| Compound | Case | Method | Result |
|---|---|---|---|
| hydroxylated α-Al2O3(0001), with 15.3 bridging OH per nm² | reaction O-SiH2(NEt2)* + H2O → O-SiH2(OH)* + HNEt2 (co-reactant's ligand exchange; following O-H* + SiH2(NEt2)2 → O-SiH2(NEt2)* + HNEt2; the grafted Si is bonded to one O of the surface), 1.37 nm² cell | r2SCAN+rVV10 | d_Si–O (newly formed bond, final state) 1.65 Å |
| H-Si(100) surface (2×1, 1 H on each dimer atom) | etch step (*Si)2(*SiH)SiH + H2O2(g) → (*Si)2SiH(OH) + *SiH(OH) (H2O2 breaking the Si-Si dimer bond; biaxially strained by -2%), supercell cross-section 1.14 nm² | r2SCAN+rVV10 | new Si-O bond length in the product, shorter of two 1.63 Å; interatomic distance of the longer newly formed Si-O bond in the product 1.68 Å |